First-principles data

## Ta5W (P-1)
hybrid DFT (HSE06) results
volume: 17.7 Å³ per atom

## In2PAs (P3m1), +1.2% biaxial strain in the (0001) plane
GFN1-xTB (tight binding) results
remark: without LO-TO splitting
highest zone-center phonon: 337 cm⁻¹

## CdHgZn3S5 (Imm2)
DFT (PBEsol) results
remark: doubtful
mean electronic relative permittivity: 6.948
mean lattice thermal conductivity at 300 K: 3.757 W/(m K)
mean lattice thermal conductivity at 300 K with a single isotope of each element: 3.900 W/(m K)
long-wavelength refractive index (mean over directions): 2.636

## Rb4RuO4 (C2/m)
vdW-DF-cx results
magnetic moment: 0.22 μB per atom

## Ba2Tl2O5 (Ima2), +2.4% isotropic strain within the (001) plane
PET-MAD-S 1.6 (machine-learned potential) results
energy relative to the unstrained cell: 8.678 meV/atom
mean in-plane stress, positive in tension: 3.123 GPa

## Zn4SeS3Cl4 (P1)
DFT (PBEsol) results
formation energy: -0.76 eV per atom

## HfVSi2O7 (C2), 1.5 GPa
PBEsol+DMFT results
largest lasting moment of a d shell in the paramagnet: 2.942 μB
largest instantaneous moment of a d shell: 3.004 μB

## Zn3PCl2I (Pm)
hybrid DFT (HSE06) results
theoretical smallest direct gap: 2.838 eV

## In3NAs2 (P3m1), +3% uniaxial strain along [0001], other dimensions held
WC results
density of states within about 0.2 eV of the Fermi level: 0.156 states/eV per atom

## MgZn2P2 (P-3m1)
DFT (LDA) results
theoretical smallest direct gap: 1.145 eV

## Cs5HBr4 (I4/m)
DFT (PBEsol) results
formation energy: -1.55 eV per atom

## NbMoSeTe3 (P3m1), -3% isotropic strain within the (0001) plane
N12-SX results
theoretical band gap: 0.00 eV